## InGa2Al2Sb5 (R3m), +2% (0001) biaxial strain
GGA-PBE results
volume per atom: 32.3 A^3/atom